Simulation summary

| Compound | Space group | Method | Result |
|---|---|---|---|
| cubic barium metastannate | Pm$\bar{3}$m, #221 | r2SCAN + spin-orbit coupling | valence-band spin-orbit splitting Δ$_{SO}$ 0.018 eV; energy separation of the spin-split valence bands 0.00 meV; linear-in-k valence-band spin-splitting parameter 0.00 eV Å; spin-orbit-induced spin splitting in the conduction band 0.00 meV; linear spin-splitting coefficient of the conduction band 0.00 eV Å |
| BeGeAsP | Cc, #9 | r2SCAN + spin-orbit coupling | valence-band spin-orbit splitting Δ$_{SO}$ 0.19 eV; energy separation of the spin-split valence bands 10 meV; linear-in-k valence-band spin-splitting parameter 0.31 eV Å; spin-orbit-induced spin splitting in the conduction band 6 meV |
| Sr$_3$In$_2$As$_4$ | Pnnm, #58 | r2SCAN + spin-orbit coupling | valence-band spin-orbit splitting Δ$_{SO}$ 0.25 eV; energy separation of the spin-split valence bands 0.00 meV; linear-in-k valence-band spin-splitting parameter 0.00 eV Å; spin-orbit-induced spin splitting in the conduction band 0.00 meV; linear spin-splitting coefficient of the conduction band 0.00 eV Å |
| lanthanum scandium oxide | I4/mcm, #140 | r2SCAN + spin-orbit coupling | valence-band spin-orbit splitting Δ$_{SO}$ 0.061 eV; energy separation of the spin-split valence bands 0.00 meV; linear-in-k valence-band spin-splitting parameter 0.00 eV Å; spin-orbit-induced spin splitting in the conduction band 0.00 meV; linear spin-splitting coefficient of the conduction band 0.00 eV Å |
| Cu$_2$CdSiSe$_3$S | Cm, #8 | r2SCAN + spin-orbit coupling | valence-band spin-orbit splitting Δ$_{SO}$ 0.074 eV; energy separation of the spin-split valence bands 1 meV; linear-in-k valence-band spin-splitting parameter 0.09 eV Å; spin-orbit-induced spin splitting in the conduction band 2 meV; linear spin-splitting coefficient of the conduction band 0.19 eV Å |
| ZnIn$_2$Se$_3$S | P1, #1 | r2SCAN + spin-orbit coupling | valence-band spin-orbit splitting Δ$_{SO}$ 0.30 eV; energy separation of the spin-split valence bands 0.00 meV; linear-in-k valence-band spin-splitting parameter 0.21 eV Å; spin-orbit-induced spin splitting in the conduction band 0.00 meV; linear spin-splitting coefficient of the conduction band 0.17 eV Å |
| 3C-gallium monophosphide | - | r2SCAN + spin-orbit coupling | valence-band spin-orbit splitting Δ$_{SO}$ 0.081 eV; energy separation of the spin-split valence bands 0.00 meV; spin-orbit-induced spin splitting in the conduction band 0.00 meV |
| MgZnS$_2$ | Cm, #8 | r2SCAN + spin-orbit coupling | valence-band spin-orbit splitting Δ$_{SO}$ 0.065 eV; energy separation of the spin-split valence bands 0.00 meV; linear-in-k valence-band spin-splitting parameter 0.05 eV Å; spin-orbit-induced spin splitting in the conduction band 0.00 meV |
| InAl3P4 | P-43m | r2SCAN + spin-orbit coupling | valence-band spin-orbit splitting Δ$_{SO}$ 0.090 eV; energy separation of the spin-split valence bands 0.00 meV; spin-orbit-induced spin splitting in the conduction band 0.00 meV |
| Mg$_2$HgCdSe$_4$ | I$\bar{4}$2m, #121 | r2SCAN + spin-orbit coupling | valence-band spin-orbit splitting Δ$_{SO}$ 0.34 eV; energy separation of the spin-split valence bands 1 meV; linear-in-k valence-band spin-splitting parameter 0.10 eV Å; spin-orbit-induced spin splitting in the conduction band 0.00 meV |
| ZnInAlSe$_4$ | I$\bar{4}$, #82 | r2SCAN + spin-orbit coupling | valence-band spin-orbit splitting Δ$_{SO}$ 0.36 eV; energy separation of the spin-split valence bands 0.00 meV; linear-in-k valence-band spin-splitting parameter 0.05 eV Å; spin-orbit-induced spin splitting in the conduction band 0.00 meV; linear spin-splitting coefficient of the conduction band 0.07 eV Å |
| MgCdSn2As4 | I-4 | r2SCAN + spin-orbit coupling | valence-band spin-orbit splitting Δ$_{SO}$ 0.31 eV; energy separation of the spin-split valence bands 1 meV; linear-in-k valence-band spin-splitting parameter 0.09 eV Å; spin-orbit-induced spin splitting in the conduction band 0.00 meV; linear spin-splitting coefficient of the conduction band 0.05 eV Å |